DFT results

Compound & Symmetry & Method & Result \\
\hline
Ca$_{5}$PdAu$_{4}$ & P4/mmm, tetragonal & PET-OMAD-S (machine-learned potential) & enthalpy of formation -0.72 eV/atom \\
Hg3BeS4 & Amm2 & PBEsol & enthalpy of formation -0.31 eV/atom \\
Mg$_{2}$Mo$_{4}$NiRh$_{5}$ & I4/mmm, tetragonal & r2SCAN & lattice constant a 3.936 Å; length of lattice vector c 22.32 Å; density ρ 9.658 g/cm³; avg. NN distance r$_{NN}$ 2.685 Å; minimum distance from Ni to its nearest neighbors 2.724 Å; longest Ni–X distance (X = first-shell neighbor) 2.783 Å \\
Cs$_{2}$Zn$_{2}$BiP & P-6m2, hexagonal & SevenNet-0 (machine-learned potential) & average volume per atom 34.7 Å3/atom \\
GdScP$_{2}$ & R-3m, rhombohedral & r2SCAN & average volume per atom 21.2 Å3/atom \\
InGa5P2Sb4 & P3m1 & MS2 & calculated bandgap energy 0.00 eV \\
Cs$_{2}$PdHgBr$_{6}$ & I4/mmm, tetragonal & PBEsol & enthalpy of formation -1.15 eV/atom \\
BaSrCl$_{4}$ & P4/mmm, tetragonal & HSE06+BSE & real part of the complex refractive index at 589 nm with excitonic effects 1.857 \\